Computed values

At the MACE-MPA-0 (machine-learned potential) level, NaLiAl2O4 in Pc (-2% biaxial strain in the (100) plane) shows a volume per atom of 12 Å³/atom.

At the PBEsol level, cesium strontium chloride in Cm, #8 (uniaxial [100] strain of -0.75%) shows a total energy per atom referenced to zero strain of 0.126 meV atom⁻¹ and a uniaxial stress (tension positive) of -0.130 GPa.